Computed values

Rb2AgCl2F2 [I4/mmm] / DFT-HSE06 / computed electronic band gap: 0.00 eV
Ag₄SiTe₅ [I4] / DFT-HSE06 / computed electronic band gap: 0.00 eV
Li₃Co₂H₉ [P6₃/mmc] / DFT-HSE06 / computed electronic band gap: 3.39 eV
NiMnS4 [Imma] / DFT-HSE06 / computed electronic band gap: 0.25 eV
C11H8FNO [P-1] / DFT-HSE06 / computed electronic band gap: 3.41 eV
SrCa₂N₂ [P3̄m1] / DFT-HSE06 / computed electronic band gap: 2.61 eV
pyroxene CaCoGe₂O₆ / r2SCAN+U / computed electronic band gap: 2.62 eV
KTl₂ScCl₆ [R3̄] / DFT-HSE06 / computed electronic band gap: 4.91 eV
RbPuCl₅ [C2/c] / DFT-HSE06 / computed electronic band gap: 2.49 eV
Ti₂Co₂Pt [P4/mbm] / DFT-r2SCAN / computed electronic band gap: 0.00 eV
La₄Sb₃O₄ [Amm2] / DFT-r2SCAN / computed electronic band gap: 0.00 eV
ScFe₂₂B₆ [Fm3̄m] / DFT-r2SCAN / computed electronic band gap: 0.00 eV
TiTa₂O₆ [C2/m] / DFT-HSE06 / computed electronic band gap: 0.71 eV
TlLuMnSe₃ [Cmcm] / DFT-HSE06 / computed electronic band gap: 2.43 eV
Pd₂ZrSi [Cmcm] / DFT-HSE06 / computed electronic band gap: 0.00 eV
Ba2SrCr2O8 [P1] / DFT-HSE06 / computed electronic band gap: 2.32 eV